DFT results

La8P3Te4Se [R-3m] by r²SCAN+rVV10 → CIE L* 53, a* coordinate in CIELAB color space -8, b* coordinate in CIELAB colour space -7, CIELAB chroma C* 11
CuPt6Y2B [R-3m, #166] by DFT-r2SCAN → V/N 17.4 Å3/atom
AlFe2Si [P4/mmm, #123] by DFT-r2SCAN → single-crystal elastic constant C11 448 GPa, single-crystal elastic constant C12 111 GPa, single-crystal elastic constant C13 158 GPa, single-crystal elastic constant C33 391 GPa, single-crystal elastic constant C44 166 GPa, single-crystal elastic constant C66 122 GPa
Cu2NiGeO4 [Fmm2] by r²SCAN+U → Ge–O nearest-neighbor distance 1.76 Å, Ni–O nearest-neighbor distance 1.95 Å, Cu–O nearest-neighbor distance 2.07 Å
Ag3LaSr [Cmcm, #63] by DFT-r2SCAN → size of the La NMR quadrupolar coupling CQ 2.76 MHz, highest NQR transition frequency for La 0.545 MHz
KLiCd3O4 [Cm] by DFT-r2SCAN → electron effective mass along a direction 11° from [001] 0.27 m0, b-axis electron effective mass 0.29 m0, me* (11° from a*) 0.31 m0
AuAg2Ba4 [C2/m, #12] by DFT-r2SCAN (remark: metallic, and in good metals electrons carry most of the heat) → ratio of bulk modulus to shear modulus 1.94, speed of sound (longitudinal) 2.35 km/s, shear sound velocity 1.30 km/s, vm 1.45 km/s, θD 124 K, minimum phonon thermal conductivity 0.23 W m⁻¹ K⁻¹
Cs4IO5 [I4, #79] by r²SCAN+rVV10 → volume magnetization μ0M 0.051 T